At the rev-vdW-DF2 level, the reaction IrO(cod)* → IrO* + cod* on Ir(100) (cod: 1,5-cyclooctadiene) (remark: further bonds break past the saddle) shows a transition-state Ir–C bond length for the bond being broken of 3.08 Å, a rigid-slab imaginary frequency at the first-order saddle point, given as a positive number of 66 cm^-1, a net Bader charge of the adsorbate at the transition state of -0.42 e and a ZPE correction to the forward barrier of -0.12 eV. At the r2SCAN on HSE06 geometries level, a pair made of F at the O position and the O vacancy (F_O–V_O) in ferroelectric orthorhombic HfO2 (charge 0, spin 1/2, on the O site with 3 Hf at a mean 2.10 Å and the O site with 4 Hf at a mean 2.18 Å, about C1 symmetry, nucleus: F with 3 Hf at 2.13 to 2.33 Å, part of the defect, 2.33 Å from the atom with the most spin) (remark: the electron may be partly the host's own) shows an atomic spin population (Voronoi partitioning) of 0.052 electrons. At the r2SCAN molecular dynamics level, a recoiling W atom in WSe2 (2H polytype, bonded to 6 Se, 150-atom cell at 0 K, at r2SCAN+rVV10's lattice, kicked about 3° off [-1010], 38° from pointing at a bonded neighbour, on a line that passes 1.6 Å from the W atom 2.9 Å ahead, one trajectory after a recoil of 42.8 eV) shows a number of surviving Se vacancies of 0.00, a number of surviving W vacancies of 1, a number of surviving interstitials, off-site atoms and antisites of 2, a number of atoms that replaced another atom of the same element of 0.00 and a final displacement of the primary knock-on atom of 3.2 Å. According to r2SCAN on HSE06 geometries, a pair made of antisite Si on the C sublattice and vanadium at the Si position in 4H-SiC (4H polytype, charge 0, spin 1/2, on the quasi-cubic site of C and the quasi-cubic site of Si, about C1 symmetry, nucleus: Si with 3 Si at 2.18 to 2.19 Å and 1 V at 2.28 Å, part of the defect, 2.28 Å from the atom with the most spin) (remark: the isotropic part lacks core polarization) has a ²⁹Si isotropic hf coupling (Axx + Ayy + Azz)/3 of 39.7 MHz and a b(²⁹Si) (A∥ = a + 2b) of 0.40 MHz. At the r2SCAN level, the recoil ejection of H from the surface of germanium (100)-(2×1) whose dimers each carry one SH and one hydrogen, with all SH on one side of the row (kick along the outward normal to the H atom, which has 1 H-S bond to the surface and is outermost, 1.28 nm² cell at 0 K) shows a H–S internuclear separation for the bond holding it to the surface before the recoil is applied of 1.35 Å, a net atomic charge from Bader analysis of the H atom about to be kicked of 0.02 e and an average QTAIM charge of the S atoms directly bonded to it before the impulse of -0.38 e. At the HSE06 level, Bi at the Zn position (Bi_Zn) in cubic MgZn7Se8 in F-43m (an ordered alloy, on the 4b site with 4 Se neighbours at a mean 2.47 Å) shows a ZPL position for hole capture by a center of charge 0 of 2.12 eV, a relaxation energy for hole capture in charge state 0 of 0.67 eV, an avg. phonon energy (h⁺ capture at q = 0) of 14 meV, a lower-bound Huang-Rhys factor for capture of a hole by the defect with charge 0 of 48.3, a classical energy barrier for hole capture by multiphonon emission at charge 0 of 0.79 eV and a luminescence peak if a centre of charge 0 captures a hole radiatively of 1.45 eV. According to LAK with a full core hole on r2SCAN geometries, an O atom (of a hydroxyl; neighbours Zn at 1.96 Å (which has 4 O), Zn at 2.02 Å (4 O), Zn at 2.27 Å (4 O); H at 0.990 Å; 0.99 Å from the defect) at interstitial H (charge +1; as a hydroxyl; nearest metals Zn at 2.3 Å, Zn at 2.5 Å, Ga at 2.6 Å, Zn at 2.8 Å and Ga at 2.9 Å) in amorphous Ga-Zn-O with Ga:Zn = 1:2 (remark: such values missed their lab check; a learned potential made the glass; includes a lasting rearrangement of the glass) has an O K-edge XAS onset shift vs. the same atom in the defect-free structure of 1.71 eV and an O K-edge XAS centroid shift vs. the same atom in the defect-free structure of 0.58 eV. According to r2SCAN on r2SCAN+rVV10 geometries, an N atom (in a molecule with no bond to the surface; bonded to 2 H and N; accepting an H bond from O) of intact adsorbed MeNHNH2 on silanol-terminated SiO2 (α-cristobalite, (101) face) with 4.9 single ≡Si–OH sites per nm² (coverage 0.61 per nm²) has a net Bader charge of the nitrogen atom in the ground state of -0.80 e, a final-state partial charge on N from Bader analysis, including the charge of the core hole of -0.90 e and a gain in QTAIM electron population of the adsorbate due to the core hole (exaggerates the charge transfer) of 0.13. At the DD-r2SCAN level, a pair made of Al at the Ga position and the O vacancy (Al_Ga–V_O) in beta-Ga2O3 (on the O site with 3 Ga neighbours at a mean 1.91 Å and the Ga site with 6 O neighbours at a mean 2.00 Å, net spin 1 μB at charge +1 and 0 μB at charge 0, in a metastable form at charge 0) (remark: one charge is never the lowest (negative U); the pair isn't bound at some charges; one vibration describes it poorly; the host also self-traps holes; such values missed their lab check) shows a luminescence band width at 0 K for capture of a hole by the defect with charge 0 of 0.53 eV. At the PBEsol on r2SCAN geometries level, Cu on Si's site in NbSi2 in P6222 (rich limits set by the pure elements or spontaneous vacancies, ignoring other compounds) (remark: not checked against measurements) shows a heat of solution of bulk copper at the Nb-rich limit of 0.32 eV and a heat of solution of bulk copper at the Si-rich limit of 1.31 eV. At the PBEsol on r2SCAN geometries level, Cr diffusing by the vacancy mechanism in cubic ZrC in Fm-3m (on Zr's site, paired with a vacancy of Zr) (remark: not checked against measurements) shows a vacancy–solute binding energy, positive for attraction of 2.15 eV. At the PBEsol on HSE06 geometries level, Be on C's site next to a vacancy of C in C in Fd-3m (charge -1, spin 1/2, about Cs symmetry, nucleus: Be with 3 C at 1.74 to 1.81 Å, part of the defect, 2.31 Å from the atom with the most spin) shows an isotropic hyperfine coupling constant for ⁹Be of 3.49 MHz, an axial hyperfine constant (A∥ − a_iso)/2 of the ⁹Be nucleus of -0.80 MHz, a ⁹Be nuclear quadrupolar coupling constant CQ of -0.60 MHz and an atomic spin population (Voronoi partitioning) of 0.006 electrons.